First-principles data

According to PBE+D3, a 2D form of rhombohedral BiSbSe2Te (space group R3m) (1L) has an ionization potential of 5.58 eV.

According to revPBE+D3(BJ), a 2D form of monoclinic InAlS3 (space group Cm) (3 ML) (remark: doubtful) has an ionization potential of 6.45 eV.

According to PBE+D3(BJ), a 2D form of hexagonal MoSSe (space group P63mc) (1L) (remark: doubtful) has an ionization potential of 5.24 eV.

At the PBE+D4 level, α-cristobalite-like CO2(001) (space group P41212) (t_film = 7.0 Å) shows an ionization potential of 9.12 eV.

At the r²SCAN level, a 2D form of rhombohedral PbSiCS (space group R3m) (2 ML) (remark: doubtful) shows an ionization potential of 4.18 eV.

At the LDA level, orthorhombic PbCdS2(100) (space group Pmn21) (t_film = 3.9 Å) shows an ionization potential of 5.45 eV.

According to PBEsol, rhombohedral In4GaP5(11-20) (space group R3m) (t_film = 8.2 Å) has an ionization potential of 5.28 eV.

At the LDA level, a 2D form of hexagonal BN (space group P-6m2) (3 ML) shows an ionization potential of 6.04 eV.

According to LDA, trigonal Cd3S2Se(11-20) (space group P3m1) (t_film = 6.4 Å) has an ionization potential of 6.05 eV.

At the SCAN level, the (110) surface of KAg3Se2 (space group C2/m) (4.2 Å film) shows an ionization potential of 4.95 eV.

At the PBEsol level, the (001) surface of TaNSe (space group P21/c) (5.6 Å film) shows an ionization potential of 5.65 eV.

At the PBE+D3 level, the (0001) surface of K3P (space group P63/mmc) (15.2 Å film) shows an ionization potential of 2.11 eV.

According to PBE+D3(BJ), a 2D form of monoclinic YLuCl6 (space group C2) (2 ML) has an ionization potential of 8.22 eV.

According to PBE, a 2D form of Mo3Te4Se2 has an ionization potential of 4.96 eV.

At the PBEsol level, orthorhombic Y2Sc3N5(010) (space group Immm) (t_film = 4.7 Å) shows an ionization potential of 3.11 eV.

At the HSE06 level, a (10-10) film of ZnS (about 10 Å thick, with Te for the outermost S) shows an ionization potential of 4.79 eV.